At the DFT (PBEsol) level, Zn migration along the coincidence-lattice interface of Cu(111) with Si-terminated 3C-SiC(111) (13:9 supercell match, relative rotation 13.9°, with the strain (-1.4% and -1.4%) applied to SiC) (remark: the same calculation in r2SCAN missed its lab check; an idealized interface) shows a segregation energy, E_seg, with respect to the most stable bulk site in Cu (negative for attraction) of 0.00 eV.

At the HSE06 on r2SCAN geometries level, Ti on Si's site at the C core of the Lomer edge dislocation in SiC [F-43m] (Burgers vector 1/2⟨110⟩, line along ⟨110⟩, glide plane (001), core structure: 5/7 ring, one defect per 12.3 Å of line) (remark: the same calculation in r2SCAN missed its lab check in Si; the crystal between the cell's cores is strongly sheared) shows a defect–dislocation interaction energy, attraction counted as positive, Fermi energy 0.34 eV above the valence band edge of 1.30 eV and a defect–dislocation interaction energy, attraction counted as positive, Fermi energy 2.18 eV above the valence band edge of 1.30 eV.

According to harmonic transition-state theory on optB88-vdW//rev-vdW-DF2, the reaction Ir(CH2CHCHCH2)(Cp)* → Ir(CH2CHCCH2)(Cp)* + H* on Ir(111) precovered with 1.9 (Cp) per nm² (slab cell with a surface area of 1.61 nm²) (remark: the same calculation in rev-vdW-DF2 missed its lab check on clean surfaces' barriers; the layer has a lower arrangement that the search missed; any barrier to entering the layer is left out; may be too fast, as any rise to the separated fragments isn't counted) has a log₁₀ of the reaction probability per gas-surface collision at 300 °C, without blocking by the layer of 0.0.

According to r2SCAN+rVV10, the band of the bend of OH bonded to two Al (the 2nd highest in wavenumber of 3 such; one mode per cell) at the reacting site before the step O-H* + HfCl4 → O-HfCl3* + HCl on amorphous Al2O3 with 7.2 OH per nm² (1.1 nm² cell) (remark: such values missed their lab check in r2SCAN+rVV10; one small patch, and a learned potential made the glass; other bonds also changed, which the equation doesn't show) has a band position (harmonic approximation) of 927 1/cm and a harmonic wavenumber ν̃ of the deuterated analogue (D instead of H) of 665 1/cm.

At the r2SCAN on HSE06 geometries level, a germanium-on-aluminum substitution complexed with a scandium-on-aluminum substitution in wurtzite AlN (charge 0, spin 1/2, about C1 symmetry, nucleus: N with 3 Al at 1.88 to 1.91 Å and 1 Ge at 1.93 Å, 1.93 Å from the atom with the most spin) (remark: this charge is never the stable one; in a test radical the isotropic part was over 25% off the all-electron value) shows a ¹⁴N isotropic hyperfine coupling constant of 47.3 MHz and a ¹⁴N anisotropic hyperfine constant b (A∥ = a + 2b) of 3.67 MHz.

At the transition-state theory with Eckart tunneling on ωB97M-V//ωB97X-D3(BJ) level, the gas-phase protolysis Al(CH3CH(CH3)O)(CH3)2 + PH3 → Al(CH3)2(PH2) + CH3CH(CH3)OH (remark: this method missed its lab check on rates) shows a common logarithm of the limiting high-pressure reaction probability per collision at 100 °C of -15.8, a common logarithm of the limiting high-pressure reaction probability per collision at 200 °C of -13.4, a common logarithm of the limiting high-pressure reaction probability per collision at 300 °C of -11.9 and a common logarithm of the limiting high-pressure reaction probability per collision at 400 °C of -10.8.

According to r2SCAN on HSE06 geometries, a bromine-on-oxygen substitution in bixbyite In2O3 (charge +2, spin 1/2, about C1 symmetry, nucleus: O with 4 In at 2.12 to 2.25 Å, 2.69 Å from the atom with the most spin) has a ¹⁷O quadrupolar coupling constant C_Q of -2.11 MHz and a local spin population from Voronoi analysis of 0.068 electrons.

At the DFT (r2SCAN) level, a beryllium-on-gallium substitution complexed with fluorine in an interstitial position in hexagonal GaN (charge -1, Cs symmetry, local vibrational mode: the 7th highest of 7, in a phonon gap) (remark: its lab check passed, but had no case like this) shows a harmonic wavenumber ν̃ of 464 1/cm.

According to r2SCAN on r2SCAN+rVV10 geometries, an F atom (bonded to Si, and to Zr of the surface; F-Si 1.80 Å, F-surface Zr 2.22 Å) of intact adsorbed SiF4 on bare monoclinic ZrO2(-111) (coverage 0.75 per nm²) (remark: at best metastable, as a reacted form is lower) has a F Bader charge (ground state) of -0.82 e, a Bader atomic charge q(F) in the core-hole final state, hole charge counted of -0.04 e and a Bader electron gain ΔN of the adsorbate in response to core ionization (overestimates the transferred charge) of 0.18.

At the r2SCAN+rVV10 level, amorphous SiO2 with free OH (rearranged, 5.5 HCl adsorbed per nm²) (1.45 nm² slab cell) (remark: a rebuilt layer, which a real surface needn't reach; from a provisional projection; one patch of a glass that a learned potential made) shows a mean Cl-Si ICOHP for added Cl bonded to 1 Si of -8.35 eV and an average covalent bond order ICOBI between Cl and Si for newly added Cl bonded to 1 Si of 0.93.

At the r2SCAN+rVV10 level, a surface Si atom (bonded to 4 Ni and Si, and to C of the adsorbate; level with the adsorbate-free surface's top heavy atom) beside intact adsorbed RuCp2 on NiSi(010) (clean surface, Pnma indexing, b = shortest axis) (surface concentration Γ = 0.89 nm⁻²) (remark: the thin slab distorts; the surface is metastable, as it has a lower form; partly dissociated, with a bond stretched by over 18%) shows a minimum bond distance r_min(Si–Ni) of 2.29 Å, a d_max(Si–Ni) of 2.39 Å, a length of the Si–Si bond of 2.51 Å and a bond length between surface Si and adsorbate C of 1.99 Å.

At the HSE06 ΔSCF on r2SCAN geometries level, a beryllium-on-gallium substitution complexed with a tin-on-gallium substitution in cubic GaAs (charge 0, atom: As with 1 Be at 2.30 Å, 2 Ga at 2.46 Å and 1 Sn at 2.60 Å, 2.3 Å from the defect) (remark: such values missed their lab check; one k-point can split like atoms by about 0.3 eV) shows an As 3d XPS chemical shift relative to the defect-free host of 0.07 eV.

At the DFT (r2SCAN) level, an N vacancy near the interface of SiO2 on the polar faces of Al0.25Ga0.75N (5.9 Å into the Al0.25Ga0.75N from interface 2, the N face, (000-1), of Al0.25Ga0.75N against SiO2, total charge +2, reaction: H in the N vacancy → the vacancy + H on a nearby anion) (remark: one path at one site in one model; the products have a lower arrangement; only H's modes are counted; not checked against measurements) shows a ΔE_ZPE‡ (forward, H) of -0.001 eV, a ZPE correction to the forward barrier (D) of -0.001 eV, a ΔZPE of the reverse barrier with hydrogen of -0.152 eV, a zero-point energy correction to the reverse barrier for deuterium of -0.108 eV, a reaction-energy shift from zero-point motion for ¹H of 0.151 eV and a ΔZPE of reaction for D of 0.107 eV.

According to ωB97X-D3(BJ), the gas-phase ligand exchange V(N(CH3)2)4 + SiH2Cl2 → V(N(CH3)2)3Cl + SiH2ClN(CH3)2 has an entropy of reaction at 298 K and 1 bar of 29.1 J/(mol K) and a ΔZPVE from reactants to products of 3.6 kJ mol⁻¹.

At the HSE06-D3(BJ)//r2SCAN+rVV10 level, the etch reaction NiF2(s) + NH3(g) → NiF2(NH3)(g) of NiF2 (bulk) [P42/mnm] (remark: only r2SCAN+rVV10 has a lab check's verdict) shows an overall reaction energy per removed atom of 1.98 eV.

According to ωB97M-V//PBE0-D3(BJ), the gas-phase reaction HfCl3(NHiPr) → HfCl3(NH2) + propene (remark: not checked against measurements) has a Gibbs free energy of reaction at 298 K and 1 bar of 18 kJ mol⁻¹ and a Gibbs free energy of reaction at 500 K and 1 bar of -22 kJ mol⁻¹.